{"formula": "CoAl (cobalt aluminide)", "sg": "Pm-3m, cubic", "case": "in tension along [111], other stresses relaxed", "xc": "DFT-r2SCAN", "remark": "run without spin, though a magnetic state lies lower at the highest stress", "ε_trans along [1-10] at ε_axial = +1% [%]": -0.2, "ε_trans along [1-10] at ε_axial = +2.5% [%]": -0.4, "ε_trans along [1-10] at ε_axial = +5% [%]": -0.9, "ε_trans along [1-10] at ε_axial = +7.5% [%]": -1.3, "ε_trans along [1-10] at ε_axial = +10% [%]": -1.8, "ε_trans along [1-10] at ε_axial = +12.5% [%]": -2.2}
{"formula": "W (tungsten)", "sg": "Im-3m, cubic", "case": "under a constant hydrostatic pressure of 4 GPa, in tension along [111], other stresses relaxed, stress and strain counted from the hydrostatic state", "xc": "DFT-r2SCAN", "lateral strain normal to both the tensile axis and [1-10] at 15% elongation [%]": -3.9, "lateral strain normal to both the tensile axis and [1-10] at 17.5% elongation [%]": -4.4, "lateral strain normal to both the tensile axis and [1-10] at 20% elongation [%]": -4.9, "lateral strain normal to both the tensile axis and [1-10] at 22.5% elongation [%]": -5.4, "lateral strain normal to both the tensile axis and [1-10] at 25% elongation [%]": -5.9, "lateral strain normal to both the tensile axis and [1-10] at 27.5% elongation [%]": -6.5}
{"formula": "Ga2O3", "sg": "C2/m", "case": "β-gallia-type structure, axes b < c < a, β = 104°, in compression along [010], other stresses relaxed", "xc": "DFT-r2SCAN", "lateral strain normal to both the load axis and [100] at 0.8% axial compression [%]": 0.0, "lateral strain normal to both the load axis and [100] at 2% axial compression [%]": 0.1, "lateral strain normal to both the load axis and [100] at 4% axial compression [%]": 0.2, "lateral strain normal to both the load axis and [100] at 6% axial compression [%]": 0.3, "lateral strain normal to both the load axis and [100] at 8% axial compression [%]": 0.4, "lateral strain normal to both the load axis and [100] at 10% axial compression [%]": 0.5}
{"formula": "NiAl (nickel monoaluminide)", "sg": "Pm-3m, cubic", "case": "in tension along [100], other stresses relaxed", "xc": "DFT-r2SCAN", "ε_trans along [010] at ε_axial = +30% [%]": -9.6, "ε_trans along [010] at ε_axial = +32.5% [%]": -9.9, "ε_trans along [010] at ε_axial = +35% [%]": -10.2, "ε_trans along [010] at ε_axial = +37.5% [%]": -10.4}
{"formula": "InP (indium(III) phosphide)", "sg": "F-43m, cubic", "case": "periodically ordered alloy containing 1 Ga_In per 4 In lattice sites, neutral In3GaP4 cell of symmetry P-43m, in tension along [111], other stresses relaxed", "xc": "DFT-r2SCAN", "lateral strain normal to both the tensile axis and [1-10] at 1% elongation [%]": -0.2, "lateral strain normal to both the tensile axis and [1-10] at 2.5% elongation [%]": -0.5, "lateral strain normal to both the tensile axis and [1-10] at 5% elongation [%]": -0.9, "lateral strain normal to both the tensile axis and [1-10] at 7.5% elongation [%]": -1.3, "lateral strain normal to both the tensile axis and [1-10] at 10% elongation [%]": -1.6, "lateral strain normal to both the tensile axis and [1-10] at 12.5% elongation [%]": -1.8}
{"formula": "NiSi (nickel monosilicide)", "sg": "Pnma, orthorhombic", "case": "MnP-type structure, axes b < a < c, in tension along [010], other stresses relaxed", "xc": "DFT-r2SCAN", "ε_trans along [100] at ε_axial = +18.8% [%]": -3.3, "ε_trans along [100] at ε_axial = +20% [%]": -3.5}
{"formula": "Ir (iridium)", "sg": "Fm-3m, cubic", "case": "in compression along [110], other stresses relaxed", "xc": "DFT-r2SCAN", "ε_trans along [001] at ε_axial = −0.8% [%]": 0.3, "ε_trans along [001] at ε_axial = −2% [%]": 0.7, "ε_trans along [001] at ε_axial = −4% [%]": 1.4, "ε_trans along [001] at ε_axial = −6% [%]": 2.2, "ε_trans along [001] at ε_axial = −8% [%]": 3.1, "ε_trans along [001] at ε_axial = −10% [%]": 4.2}
{"formula": "BN (boron nitride)", "sg": "F-43m, cubic", "case": "in tension along [100], other stresses relaxed", "xc": "DFT-r2SCAN", "lateral strain normal to both the tensile axis and [010] at 15% elongation [%]": -1.3, "lateral strain normal to both the tensile axis and [010] at 17.5% elongation [%]": -1.3, "lateral strain normal to both the tensile axis and [010] at 20% elongation [%]": -1.3, "lateral strain normal to both the tensile axis and [010] at 22.5% elongation [%]": -1.1, "lateral strain normal to both the tensile axis and [010] at 25% elongation [%]": -0.9}
{"formula": "In (indium)", "sg": "I4/mmm, tetragonal", "case": "body-centred tetragonal structure, in tension along [001], other stresses relaxed", "xc": "DFT-r2SCAN", "remark": "in r2SCAN the structure is unstable, or nearly so, even before it's strained", "lateral strain normal to both the tensile axis and [100] at 30% elongation [%]": -6.4, "lateral strain normal to both the tensile axis and [100] at 32.5% elongation [%]": -6.5, "lateral strain normal to both the tensile axis and [100] at 35% elongation [%]": -6.7, "lateral strain normal to both the tensile axis and [100] at 37.5% elongation [%]": -6.8, "lateral strain normal to both the tensile axis and [100] at 40% elongation [%]": -6.9, "lateral strain normal to both the tensile axis and [100] at 42.5% elongation [%]": -7.0}
{"formula": "TiSi2", "sg": "Fddd", "case": "C54 structure, axes b < a < c, in tension along [010], other stresses relaxed", "xc": "DFT-r2SCAN", "ε_trans along [100] at ε_axial = +15% [%]": 0.1, "ε_trans along [100] at ε_axial = +17.5% [%]": 0.3, "ε_trans along [100] at ε_axial = +20% [%]": 0.1, "ε_trans along [100] at ε_axial = +22.5% [%]": 0.0}
{"formula": "GaAs (gallium(III) arsenide)", "sg": "F-43m, cubic", "case": "in tension along [210], other stresses relaxed", "xc": "DFT-r2SCAN", "lateral strain normal to both the tensile axis and [001] at 15% elongation [%]": -0.6, "lateral strain normal to both the tensile axis and [001] at 17.5% elongation [%]": -0.5, "lateral strain normal to both the tensile axis and [001] at 20% elongation [%]": -0.2, "lateral strain normal to both the tensile axis and [001] at 22.5% elongation [%]": -0.1, "lateral strain normal to both the tensile axis and [001] at 25% elongation [%]": 0.1, "lateral strain normal to both the tensile axis and [001] at 27.5% elongation [%]": 0.3}
{"formula": "SiO2 (silicon dioxide)", "sg": "P3121, trigonal", "case": "α-quartz structure, in tension along [0001], other stresses relaxed", "xc": "DFT-r2SCAN", "remark": "past the peak, where the crystal may have given way; past the first instability in r2SCAN", "lateral strain normal to both the tensile axis and [2-1-10] at 48.8% elongation [%]": -11.1}
{"formula": "InAs (indium(III) arsenide)", "sg": "F-43m, cubic", "case": "in tension along [111], other stresses relaxed", "xc": "DFT-r2SCAN", "lateral strain normal to both the tensile axis and [1-10] at 15% elongation [%]": -2.0, "lateral strain normal to both the tensile axis and [1-10] at 16.4% elongation [%]": -2.0, "lateral strain normal to both the tensile axis and [1-10] at 17.5% elongation [%]": -2.0, "lateral strain normal to both the tensile axis and [1-10] at 18.8% elongation [%]": -1.9, "lateral strain normal to both the tensile axis and [1-10] at 20% elongation [%]": -1.8}
{"formula": "Al (aluminum)", "sg": "Fm-3m, cubic", "case": "in tension along [210], other stresses relaxed", "xc": "DFT-r2SCAN", "lateral strain normal to both the tensile axis and [001] at 1% elongation [%]": -0.3, "lateral strain normal to both the tensile axis and [001] at 2.5% elongation [%]": -0.6, "lateral strain normal to both the tensile axis and [001] at 5% elongation [%]": -1.1, "lateral strain normal to both the tensile axis and [001] at 7.5% elongation [%]": -1.5, "lateral strain normal to both the tensile axis and [001] at 10% elongation [%]": -1.7, "lateral strain normal to both the tensile axis and [001] at 12.5% elongation [%]": -1.8}
{"formula": "Ge (germanium)", "sg": "Fd-3m, cubic", "case": "periodically ordered alloy containing 1 Si_Ge per 8 Ge lattice sites, neutral Ge7Si cell of symmetry P-43m, in tension along [111], other stresses relaxed", "xc": "DFT-r2SCAN", "ε_trans along [1-10] at ε_axial = +15% [%]": -1.2, "ε_trans along [1-10] at ε_axial = +17.5% [%]": -1.3, "ε_trans along [1-10] at ε_axial = +20% [%]": -1.5, "ε_trans along [1-10] at ε_axial = +22.5% [%]": -1.4}
{"formula": "GaN (gallium(III) nitride)", "sg": "P63mc, hexagonal", "case": "wurtzite structure, under a constant hydrostatic pressure of 4 GPa, in tension along [0001], other stresses relaxed, stress and strain counted from the hydrostatic state", "xc": "DFT-r2SCAN", "lateral strain normal to both the tensile axis and [2-1-10] at 1% elongation [%]": -0.2, "lateral strain normal to both the tensile axis and [2-1-10] at 2.5% elongation [%]": -0.5, "lateral strain normal to both the tensile axis and [2-1-10] at 5% elongation [%]": -0.9, "lateral strain normal to both the tensile axis and [2-1-10] at 7.5% elongation [%]": -1.2, "lateral strain normal to both the tensile axis and [2-1-10] at 10% elongation [%]": -1.4, "lateral strain normal to both the tensile axis and [2-1-10] at 12.5% elongation [%]": -1.5}
{"formula": "RuAl (ruthenium aluminide)", "sg": "Pm-3m, cubic", "case": "in tension along [110], other stresses relaxed", "xc": "DFT-r2SCAN", "remark": "run without spin, though a magnetic state lies lower at the highest stress; past the first instability in r2SCAN", "lateral strain normal to both the tensile axis and [001] at 17.5% elongation [%]": -2.6, "lateral strain normal to both the tensile axis and [001] at 20% elongation [%]": -2.9, "lateral strain normal to both the tensile axis and [001] at 22.5% elongation [%]": -3.2, "lateral strain normal to both the tensile axis and [001] at 25% elongation [%]": -3.5, "lateral strain normal to both the tensile axis and [001] at 27.5% elongation [%]": -3.7, "lateral strain normal to both the tensile axis and [001] at 30% elongation [%]": -3.9}
{"formula": "C", "sg": "Fd-3m", "case": "in tension along [221], other stresses relaxed", "xc": "DFT-r2SCAN", "ε_trans along [1-10] at ε_axial = +1% [%]": 0.0, "ε_trans along [1-10] at ε_axial = +2.5% [%]": -0.1, "ε_trans along [1-10] at ε_axial = +5% [%]": -0.1, "ε_trans along [1-10] at ε_axial = +7.5% [%]": -0.2, "ε_trans along [1-10] at ε_axial = +10% [%]": -0.3, "ε_trans along [1-10] at ε_axial = +12.5% [%]": -0.3}
{"formula": "Ta", "sg": "Im-3m", "case": "under a constant hydrostatic tension of 2 GPa, in tension along [111], other stresses relaxed, stress and strain counted from the hydrostatic state", "xc": "DFT-r2SCAN", "remark": "the structure may change to another form before the highest stress", "lateral strain normal to both the tensile axis and [1-10] at 9.4% elongation [%]": -3.1, "lateral strain normal to both the tensile axis and [1-10] at 10% elongation [%]": -3.4, "lateral strain normal to both the tensile axis and [1-10] at 12.5% elongation [%]": -4.1, "lateral strain normal to both the tensile axis and [1-10] at 15% elongation [%]": -4.7, "lateral strain normal to both the tensile axis and [1-10] at 17.5% elongation [%]": -5.2}
{"formula": "AlN (aluminum nitride)", "sg": "P63mc, hexagonal", "case": "periodically ordered alloy containing 1 Sc_Al per 2 Al lattice sites, wurtzite structure, neutral AlScN2 cell of symmetry P3m1, Sc fills whole (0001) planes, in tension along [0001], other stresses relaxed", "xc": "DFT-r2SCAN", "ε_trans along [2-1-10] at ε_axial = +15% [%]": -3.2, "ε_trans along [2-1-10] at ε_axial = +17.5% [%]": -3.3, "ε_trans along [2-1-10] at ε_axial = +20% [%]": -3.4, "ε_trans along [2-1-10] at ε_axial = +22.5% [%]": -3.3}
{"formula": "Si (silicon)", "sg": "Fd-3m, cubic", "case": "periodically ordered alloy containing 1 Sb_Si per 16 Si lattice sites, neutral Si15Sb cell of symmetry F-43m, in tension along [111], other stresses relaxed", "xc": "DFT-r2SCAN", "lateral strain normal to both the tensile axis and [1-10] at 1% elongation [%]": -0.2, "lateral strain normal to both the tensile axis and [1-10] at 2.5% elongation [%]": -0.6, "lateral strain normal to both the tensile axis and [1-10] at 5% elongation [%]": -1.1, "lateral strain normal to both the tensile axis and [1-10] at 7.5% elongation [%]": -1.4, "lateral strain normal to both the tensile axis and [1-10] at 10% elongation [%]": -1.6, "lateral strain normal to both the tensile axis and [1-10] at 12.5% elongation [%]": -1.8}
{"formula": "Ag (elemental silver)", "sg": "Fm-3m, cubic", "case": "in tension along [110], other stresses relaxed", "xc": "DFT-r2SCAN", "ε_trans along [001] at ε_axial = +1% [%]": -0.8, "ε_trans along [001] at ε_axial = +2.5% [%]": -2.1, "ε_trans along [001] at ε_axial = +5% [%]": -4.2, "ε_trans along [001] at ε_axial = +6.2% [%]": -5.4, "ε_trans along [001] at ε_axial = +6.9% [%]": -6.0, "ε_trans along [001] at ε_axial = +7.5% [%]": -6.5}
{"formula": "Ru-Al compound Ru2Al3", "sg": "I4/mmm, tetragonal", "case": "Os2Al3-type structure, in tension along [100], other stresses relaxed", "xc": "DFT-r2SCAN", "ε_trans along [010] at ε_axial = +13.8% [%]": -3.8, "ε_trans along [010] at ε_axial = +15% [%]": -4.5}
{"formula": "CoSi2", "sg": "Fm-3m", "case": "fluorite-type structure, in tension along [221], other stresses relaxed", "xc": "DFT-r2SCAN", "ε_trans along [1-10] at ε_axial = +1% [%]": -0.1, "ε_trans along [1-10] at ε_axial = +2.5% [%]": -0.3, "ε_trans along [1-10] at ε_axial = +5% [%]": -0.6, "ε_trans along [1-10] at ε_axial = +7.5% [%]": -0.9, "ε_trans along [1-10] at ε_axial = +8.8% [%]": -1.4, "ε_trans along [1-10] at ε_axial = +10% [%]": -1.9}
{"formula": "MoP (molybdenum phosphide)", "sg": "P-6m2, hexagonal", "case": "WC-type structure, in tension along [10-10], other stresses relaxed", "xc": "DFT-r2SCAN", "lateral strain normal to both the tensile axis and [-12-10] at 15% elongation [%]": -3.7, "lateral strain normal to both the tensile axis and [-12-10] at 17.5% elongation [%]": -4.6, "lateral strain normal to both the tensile axis and [-12-10] at 18.4% elongation [%]": -5.1, "lateral strain normal to both the tensile axis and [-12-10] at 20% elongation [%]": -5.8, "lateral strain normal to both the tensile axis and [-12-10] at 22.5% elongation [%]": -7.8}
{"formula": "LiNbO3 (LN)", "sg": "R3c, rhombohedral", "case": "LiNbO3-type structure, in tension along [10-10], other stresses relaxed", "xc": "DFT-r2SCAN", "lateral strain normal to both the tensile axis and [-12-10] at 1% elongation [%]": -0.2, "lateral strain normal to both the tensile axis and [-12-10] at 2.5% elongation [%]": -0.5, "lateral strain normal to both the tensile axis and [-12-10] at 5% elongation [%]": -0.9, "lateral strain normal to both the tensile axis and [-12-10] at 7.5% elongation [%]": -1.1, "lateral strain normal to both the tensile axis and [-12-10] at 8.8% elongation [%]": -1.2, "lateral strain normal to both the tensile axis and [-12-10] at 10% elongation [%]": -1.2}
{"formula": "SiC", "sg": "P63mc", "case": "4H polytype, in tension along [10-10], other stresses relaxed", "xc": "DFT-r2SCAN", "ε_trans along [-12-10] at ε_axial = +15% [%]": -1.3, "ε_trans along [-12-10] at ε_axial = +17.5% [%]": -1.3, "ε_trans along [-12-10] at ε_axial = +18.8% [%]": -1.3, "ε_trans along [-12-10] at ε_axial = +20% [%]": -1.3}
{"formula": "ZnO (zinc(II) oxide)", "sg": "P63mc, hexagonal", "case": "wurtzite structure, in tension along [0001], other stresses relaxed", "xc": "DFT-r2SCAN", "lateral strain normal to both the tensile axis and [2-1-10] at 15% elongation [%]": -3.8, "lateral strain normal to both the tensile axis and [2-1-10] at 16.6% elongation [%]": -3.7, "lateral strain normal to both the tensile axis and [2-1-10] at 17.5% elongation [%]": -3.4, "lateral strain normal to both the tensile axis and [2-1-10] at 18.1% elongation [%]": -3.3, "lateral strain normal to both the tensile axis and [2-1-10] at 18.8% elongation [%]": -2.6, "lateral strain normal to both the tensile axis and [2-1-10] at 20% elongation [%]": 0.9}
{"formula": "Ru (ruthenium metal)", "sg": "P63/mmc, hexagonal", "case": "under a constant hydrostatic pressure of 8 GPa, in tension along [0001], other stresses relaxed, stress and strain counted from the hydrostatic state", "xc": "DFT-r2SCAN", "ε_trans along [2-1-10] at ε_axial = +1% [%]": -0.2, "ε_trans along [2-1-10] at ε_axial = +2.5% [%]": -0.6, "ε_trans along [2-1-10] at ε_axial = +5% [%]": -1.0, "ε_trans along [2-1-10] at ε_axial = +7.5% [%]": -1.4}
{"formula": "MoSi2 (molybdenum disilicide)", "sg": "I4/mmm, tetragonal", "case": "C11b structure, in tension along [111], other stresses relaxed", "xc": "DFT-r2SCAN", "remark": "past the first instability in r2SCAN", "ε_trans along [1-10] at ε_axial = +18.8% [%]": -2.3, "ε_trans along [1-10] at ε_axial = +20% [%]": -2.2}
{"formula": "SrTiO3 (STO)", "sg": "Pm-3m, cubic", "case": "cubic perovskite structure, in tension along [110], other stresses relaxed", "xc": "DFT-r2SCAN", "remark": "in r2SCAN the structure is unstable, or nearly so, even before it's strained; run without spin, though a magnetic state lies lower at the highest stress", "ε_trans along [001] at ε_axial = +30% [%]": -4.4, "ε_trans along [001] at ε_axial = +32.5% [%]": -4.4, "ε_trans along [001] at ε_axial = +35% [%]": -4.6, "ε_trans along [001] at ε_axial = +37.5% [%]": -4.5, "ε_trans along [001] at ε_axial = +40% [%]": -4.6, "ε_trans along [001] at ε_axial = +42.5% [%]": -4.5}
{"formula": "WC", "sg": "P-6m2", "case": "WC-type structure, in tension along [2-1-10], other stresses relaxed", "xc": "DFT-r2SCAN", "ε_trans along [0001] at ε_axial = +15% [%]": -1.7, "ε_trans along [0001] at ε_axial = +17.5% [%]": -1.9, "ε_trans along [0001] at ε_axial = +20% [%]": -2.1, "ε_trans along [0001] at ε_axial = +22.5% [%]": -2.3, "ε_trans along [0001] at ε_axial = +25% [%]": -2.5, "ε_trans along [0001] at ε_axial = +27.5% [%]": -2.8}